Al3Cu2 (space group P-3m1), unsupported (10-10) film with a thickness of 2.91 nm, made, 25-atomic-layer slab with two Al-terminated surfaces | PBEsol on rescaled r2SCAN geometries (remark: not checked against measurements) | energy per atom relative to the bulk crystal at 0 K (excess atoms referenced to Al metal): 0.087 eV per atom | excess energy normalised by nominal surface area (T = 0 K, extra atoms referred to aluminum metal): 1.40 J/m2
Al3Pd2 (space group P-3m1), free-standing [0001] NW (diameter 0.44 nm), 5-atom Al3Pd2 repeat unit | r2SCAN (remark: not checked against measurements) | formation energy per atom relative to the parent bulk crystal at 0 K: 1.485 eV per atom | effective surface energy γ_eff at 0 K (excess energy per nominal area): 1.66 J/m2
AlSc (space group Pm-3m), unsupported (110) film with a thickness of 0.24 nm, made, 1 monolayer | RPBE on rescaled r2SCAN geometries (remark: not checked against measurements; the relaxation wasn't fully converged) | formation energy per atom relative to the parent bulk crystal at 0 K: 1.232 eV per atom | effective surface energy γ_eff at 0 K (excess energy per nominal area): 1.20 J/m2
ScAl2 (space group Fd-3m), free-standing [110] NW (diameter 0.62 nm), 9-atom Al6Sc3 repeat unit | PBEsol on rescaled r2SCAN geometries (remark: not checked against measurements) | formation energy per atom relative to the parent bulk crystal at 0 K: 1.227 eV per atom | effective surface energy γ_eff at 0 K (excess energy per nominal area): 1.71 J/m2
zirconium disilicide (space group Cmcm), unsupported (010) film with a thickness of 2.48 nm, made, 16 atomic layers, Si termination top and bottom, bulk-truncated d12(Si–Zr) = 2.14 Å | RPBE on rescaled r2SCAN geometries (remark: not checked against measurements) | excess energy with respect to bulk at 0 K with diamond-cubic silicon as the reference for surplus atoms: 0.149 eV per atom | nominal-area surface energy γ (0 K, excess atoms at the chemical potential of bulk Si in the diamond structure): 1.75 J/m2
TaSi2 (space group P6222), free-standing 0.45 nm diameter [10-10] nanowire, 9 atoms per repeat, as Ta3Si6 | r2SCAN (remark: not checked against measurements; partly reconstructed from the ideal cut) | formation energy per atom relative to the parent bulk crystal at 0 K: 1.761 eV per atom | effective surface energy γ_eff at 0 K (excess energy per nominal area): 2.18 J/m2
Os2Al3 (space group I4/mmm), free-standing 0.47 nm diameter [100] nanowire, 4 atoms per repeat, as Al2Os2 | r2SCAN (remark: not checked against measurements; the relaxation wasn't fully converged; magnetic here, unlike the bulk, perhaps spuriously) | energy per atom relative to the bulk crystal at 0 K (excess atoms referenced to Os metal): 2.207 eV per atom | excess energy normalised by nominal surface area (T = 0 K, extra atoms referred to osmium metal): 3.06 J/m2
tantalum(III) nitride (space group Fm-3m), free-standing [110] NW (diameter 1.02 nm), 24-atom Ta12N12 repeat unit | RPBE on rescaled r2SCAN geometries (remark: not checked against measurements) | formation energy per atom relative to the parent bulk crystal at 0 K: 0.342 eV per atom | effective surface energy γ_eff at 0 K (excess energy per nominal area): 1.29 J/m2
Al3Ru2 (space group I4/mmm), unsupported (001) film with a thickness of 0.71 nm, made, 5 atomic layers, Al termination top and bottom, bulk-truncated d12(Al–Ru) = 1.26 Å | PBEsol on rescaled r2SCAN geometries (remark: not checked against measurements) | formation energy per atom relative to the parent bulk crystal at 0 K: 0.356 eV per atom | effective surface energy γ_eff at 0 K (excess energy per nominal area): 1.51 J/m2
tantalum(IV) carbide (space group Fm-3m), free-standing [111] NW (diameter 0.61 nm), 20-atom Ta10C10 repeat unit | r2SCAN (remark: not checked against measurements; magnetic here, unlike the bulk, perhaps spuriously) | formation energy per atom relative to the parent bulk crystal at 0 K: 1.669 eV per atom | effective surface energy γ_eff at 0 K (excess energy per nominal area): 3.63 J/m2
Mo3Si (space group Pm-3n), free-standing 0.96 nm diameter [100] nanowire, 24 atoms per repeat, as Mo18Si6 | RPBE on rescaled r2SCAN geometries (remark: not checked against measurements) | formation energy per atom relative to the parent bulk crystal at 0 K: 1.031 eV per atom | effective surface energy γ_eff at 0 K (excess energy per nominal area): 2.66 J/m2
IrAl3 (space group P63/mmc), unsupported (10-10) film with a thickness of 0.46 nm, made, 4-atomic-layer slab with two Al-terminated surfaces | PBEsol on rescaled r2SCAN geometries (remark: not checked against measurements; partly reconstructed from the ideal cut) | energy per atom relative to the bulk crystal at 0 K (excess atoms referenced to Al metal): 0.626 eV per atom | excess energy normalised by nominal surface area (T = 0 K, extra atoms referred to aluminum metal): 1.52 J/m2